Calculated properties

Formula  Space group  Case  Functional  Remark  Result
monoclinic ZrGe$_{2}$O$_{6}$  C2/c  point defect Sn$_{Zr}$, 1/4 substitution  HSE06  doubtful: it includes the strain energy of another functional's geometry  substitution energy 6.10 eV
hexagonal TaRh$_{3}$  P6$_{3}$/mmc  (0001) slab, 13.3 Å thin film  PBEsol  -  E$_{vac}$ − E$_{F}$ 5.08 eV
CaHOF  Pmn21  (100) surface, 10.6 Å film  LDA  -  electron affinity χ 1.70 eV
Cs2HgClBr3  Immm  (100) surface, 8.2 Å film  HSE06  -  ionization energy 5.71 eV
monoclinic TiGeO$_{4}$  Cm  point defect V$_{O}^{0}$ (site 5 of 8), vs. pure elements, 36 atoms/cell  optB86b-vdW  doubtful: it includes the strain energy of another functional's geometry  energy of formation 5.13 eV
hexagonal Ni$_{6}$TiSiGe$_{3}$  P$\bar{6}$m2  -  r²SCAN  -  crystallographic density D$_{x}$ 7.828 g/cc; mean distance to the closest neighbouring atom 2.328 Å; unit cell dimension a 6.698 Å; c 3.527 Å; average distance from Ge to its 6 nearest neighbors 2.368 Å; average distance from Si to its 6 nearest neighbors 2.304 Å
tetragonal strontium trisulfide (SrS$_{3}$)  P$\bar{4}$2$_{1}$m  (100) slab, 16.6 Å thin film  r2SCAN+D4  -  electron affinity χ 3.75 eV
monoclinic Zr$_{2}$Ti$_{6}$Si$_{7}$Ge  Cm  point defect Zr$_{Ti}^{0}$ (site 3 of 5), vs. pure elements, 32 atoms/cell  r²SCAN  -  energy of formation -0.29 eV